Calculated properties

[DFT (PBEsol)] hydroxylated m-HfO2(-111) surface (OH coverage: 2.3 nm⁻² terminal, 2.3 nm⁻² bridging), band of the Hf-O stretch of OH bonded to two Hf (the lower in wavenumber of 2 such; one mode per cell) at the reacting site before the step O-H* + O-HfCl3* → (O)2HfCl2* + HCl (earlier: HfCl4 binds at O-H and loses Cl as HCl), cell area 1.3 nm² (remark: not checked against measurements; less sure, as it couples to atoms that were held): infrared intensity per cell for polarization perpendicular to the surface = 2.5 km/mol
[ωB97X-D3(BJ)] gas-phase proton-transfer reaction Ta(CH3O)5 + HCl → Ta(CH3O)4Cl + CH3OH: entropy of activation at 298 K and 1 bar (singlet pathway, from separated reactants) = -149.7 J/(mol K), vibrational zero-point component of Δ‡H on the singlet PES referenced to the separated reactants = 4.1 kJ/mol
[HSE06 on r2SCAN geometries] amorphous indium gallium zinc oxide with an atomic ratio of In:Ga:Zn = 3:1:1, O atom (bonded to 4 In; 3.20 Å from the defect) at an O vacancy holding one H (charge +1; as H on metal; the missing O was bonded to 2 In and 1 Ga; nearest metals Ga at 1.8 Å, In at 2.1 Å, In at 2.6 Å, In at 3.2 Å and In at 3.7 Å) (remark: such values missed their lab check; a learned potential made the glass): ¹⁷O quadrupole coupling C_Q (eQV_zz/h) = -1.78 MHz
[binary-encounter-Bethe (BEB) theory on G0W0 levels//ωB97X-D3(BJ)] gaseous Ti(NH2)2, name: diamidotitanium (remark: not checked against measurements): Maxwellian electron-impact ionization rate coefficient at Te = 2 eV = 1e-15 m³/s, Maxwellian electron-impact ionization rate coefficient at Te = 3 eV = 5.2e-15 m³/s, Maxwellian electron-impact ionization rate coefficient at Te = 5 eV = 2.3e-14 m³/s, Maxwellian electron-impact ionization rate coefficient at Te = 10 eV = 9.3e-14 m³/s
[PBEsol ΔSCF on r2SCAN+rVV10 geometries] α-cristobalite SiO2(101) surface with 4.9 single silanol groups per nm², surface O atom (bonded to H and Si, and to Cr of the adsorbate; donating an H bond to O; 0.3 Å below the adsorbate-free surface's top heavy atom) beside the adsorbed product of the step Cr(CO)6 → Cr(CO)5* + CO, surface coverage 0.61 nm⁻² (remark: its lab check passed, but had no case like this; the product may have lower forms): O 1s core ionization energy (relative to the vacuum level of the surface with no adsorbate, calibrated using one experimental peak) = 538.78 eV, ΔEB(O 1s) relative to the substrate line = 0.84 eV
[DFT (r2SCAN)] amorphous indium zinc oxide with an atomic In:Zn ratio of 1:2, Zn atom (bonded to 5 O at 1.89 to 2.25 Å), pristine, quenched model 4 (remark: such values missed their lab check; a learned potential made the glass): ⁶⁷Zn quadrupole coupling constant (C_Q) = -31.8 MHz, EFG asymmetry parameter η = 0.62
[r2SCAN on r2SCAN+rVV10 geometries] Si32C16O48H32 supercell representing OSG (SiCOH) with one CH2 bridge per three oxygen bridges, reaction Si-C + HBr → Si-Br + H-C of one molecule with one Si-C bond, for the bond with the lowest-energy transition state found (remark: barely checked against measurements; the glass is a bond-switching model; probably about 0.2 eV too low, to judge by coupled cluster on molecules): reaction barrier measured from the molecule's most stable state beside the bond = 1.39 eV
[r2SCAN ΔSCF on r2SCAN+rVV10 geometries] H-terminated Si(110) (one H per top-layer Si atom), surface Si atom (bonded to 2 Si, and to 2 O of the adsorbate; 0.9 Å above the adsorbate-free surface's top heavy atom) beside intact adsorbed RuO4, surface coverage 0.80 nm⁻² (remark: its lab check passed, but had no case like this; at best metastable, as a reacted form is lower; a bond of the surface opens): Si 2p3/2 core ionization energy (relative to the vacuum level of the surface with no adsorbate, calibrated using one experimental peak) = 105.50 eV, ΔEB(Si 2p3/2) relative to the substrate line = 1.61 eV, Si 2p3/2 CLS in the initial-state approximation, relative to the substrate peak = 0.90 eV, core-hole screening contribution to the Si 2p3/2 BE shift relative to the substrate signal = 0.71 eV
[PBEsol ΔSCF on r2SCAN+rVV10 geometries] bare Cu(111), Ru atom (bonded to 8 C, and to Cu of the surface) of intact adsorbed RuCpEt(CO)2, coverage 1.14 per nm² (remark: not checked against measurements; less sure for a transition metal in a compound): core-level Ru 3d5/2 binding-energy shift (relative to Ru bonded to 8 C in gaseous RuCpEt(CO)2, after adding the adsorbate-free surface's work function) = -1.53 eV
[HSE06+D3(BJ)] V_O near the a-HfO2/1L-WSe2 interface, 6.3 Å from interface 1 in a-HfO2, coordinated by 3 Hf (remark: one site in one model; one charge is only metastable; the glass itself may hold the carrier; this method missed its lab check; includes rebonding): Franck–Condon level for the 0 → +1 charge change, measured up from the VBM of monolayer WSe2 = 0.69 eV, reorganisation energy released in charge state +1 after vertical charge transition from 0 = 1.39 eV, mass-weighted atomic displacement on charge capture or emission, ΔQ (+1/0) = 16.9 amu^½ Å
[rev-vdW-DF2] SiH2Cl2* → SiH2Cl* + Cl* over RuSi(110) in the CsCl structure type, Ru/Si-terminated, carrying 2.1 TMM/nm², 0.97 nm² cell, tmm: trimethylenemethane (remark: the barrier may be far too high, as the path may not begin at the reactant's lowest pose): dTS(Si-Cl), breaking bond = 2.77 Å, transition-state imaginary-mode wavenumber with immobile slab atoms, sign dropped = 10 1/cm, Q_ads^TS (Bader, net) = -0.34 e, zero-point energy correction to the forward activation energy = 0.02 eV
[ωB97M-V/SMD//B3LYP-D4] NH3-assisted oxidation of Si(OSiH3)(SiH3)2-H at its Si-H bond by H2O2 in aqueous solution (Si native oxide cluster model), stepwise oxidation mechanism, with 3 additional explicit waters, etchant as a preformed complex at 1 M (remark: this method missed its lab check): complexation free energy at 25 °C (reactant complex minus separated reactants) = 29.9 kJ/mol, ΔG_TS1 referenced to the separate reactants (Si–O bond making and H transfer, T = 25 °C) = 33.1 kJ/mol, Gibbs free energy of the intermediate (adduct) relative to the separated reactants at 25 °C = 25.9 kJ/mol, relative free energy of the product complex (PC) at 25 °C, with the sum of the isolated reactants set to zero = -417.1 kJ/mol